Q: What does r2SCAN+rVV10 give for MoCl5 adsorbed on aminated (001) facet of monoclinic HfO2 with bridge sites occupied by NH2 at 3.8 groups/nm² and OH at 3.8 groups/nm² (lateral cell area: 1.06 nm²) (remark: not checked against measurements; the adsorbed molecule has a nearly broken bond; the slab has a lower form)?
A: The ΔE_ads for the molecularly adsorbed state (negative = stable) is -1.97 eV.